First-principles data

KTl<sub>2</sub>CrBr<sub>6</sub> (No. 148) by r2SCAN+U+rVV10 shifted to the HSE06 gap -> static index of refraction (electronic only) 2.02, ε<sub>∞</sub> 4.07, n(589 nm) 2.11, Δn(λ → ∞) 0.000, double refraction for 589 nm light 0.002, V<sub>d</sub> 13
half-Heusler ScAuSn (F-43m) by r2SCAN shifted to the HSE06 gap -> static index of refraction (electronic only) 4.14, ε<sub>∞</sub> 17.1, n(589 nm) 5.66, lowest photon energy with direct absorption coefficient α<sub>dir</sub> ≥ 1 μm⁻¹ 1.68 eV, computed absorption onset relative to the band gap 1.37 eV, lowest photon energy with direct absorption coefficient α<sub>dir</sub> ≥ 10 μm⁻¹ 1.69 eV